compound & symmetry & case & method & remark & result & measured \\
\hline
NiAs-type RhBi & - & - & HSE06 & without LO-TO splitting & highest zone-center phonon 220 cm-1 & - \\
MgZn₅SSe₅ & Pm & - & PBEsol & - & static dielectric constant 9.6 & - \\
TiMoC₂ & R3m & - & mBEEF & - & formation energy -0.53 eV/atom & - \\
Lu₂In & P6₃/mmc & with the lattice vectors of Y₂In & PBEsol+SOC & - & density of states within about 0.2 eV of the Fermi level 1.150 states/eV per atom & - \\
Sr₃CaSe₈ & P2 & uniaxially strained by +2.4% along [001] & SG4 & - & energy relative to the unstrained cell 1.044 meV/atom; uniaxial stress, positive in tension 0.525 GPa & - \\
K₂CdTe₂ & Ibam & - & PET-MAD-S 1.6 (machine-learned potential) & - & shear modulus (Hill average) 7.81 GPa; Young's modulus (Hill average) 20.27 GPa; Poisson's ratio (Hill average) 0.298; longitudinal speed of sound in a polycrystal 2.640 km/s; transverse speed of sound in a polycrystal 1.417 km/s; elastic Debye temperature 140.0 K & - \\
CdZn₄S₃Te₂ & R3m & under an applied pressure of 2 GPa & PBEsol & - & lowest optical phonon at the zone centre (negative if imaginary) 25.36 cm⁻¹ & - \\
bismuthinite (Bi₂S₃) & Pnma & uniaxially strained by -2.4% along [001] & r2SCAN+D3(BJ) & without LO-TO splitting & highest zone-center phonon 306 cm-1 & - \\
β-cristobalite SiO₂ & I4̄2d & - & PET-MAD-S 1.6 (machine-learned potential) & - & mean lattice thermal conductivity at 300 K 14.58 W/(m K); lattice thermal conductivity across the c axis at 300 K 15.57 W/(m K); lattice thermal conductivity along the c axis at 300 K 12.59 W/(m K); mean lattice thermal conductivity at 300 K with a single isotope of each element 14.60 W/(m K) & SiO2 (amorphous, vitreous silica): thermal conductivity 1.4 W/(m K) (298 K); SiO2 (phase not stated): thermal conductivity 6.19 W/(m K) (single crystal, in the basal plane, 298 K, crystalline silica, polymorph not named); SiO2 (quartz, P3121): thermal conductivity 12 W/(m K) (along c, 323 K) \\
Al₂S₂Te & I4₁md & - & PBEsol & - & electron effective mass 0.37 m_e & - \\
Ta₅Cu & P4/mmm & - & PBEsol & - & density 16.10 g/cm³; mean distance to the nearest neighbour 2.771 Å; lattice constant a 3.288 Å; lattice constant c 9.236 Å; mean distance from the Cu site to its 8 nearest neighbours 2.726 Å & - \\
Zn₄SeTe₃ & Cmmm & - & PET-OMat-S (machine-learned potential) & - & formation energy -0.22 eV/atom & - \\